First-principles data

At the optB88-vdW//r2SCAN+rVV10 level, GeCl4 adsorbed on amorphous SiO2 with 4.1 OH per nm² (1.45 nm² cell) (remark: not checked against measurements; one patch of a glass that a learned potential made; the reference surface relaxed to a lower form; the slab has a lower form) shows an adsorption energy for molecular (undissociated) adsorption, negative if favourable of -0.81 eV.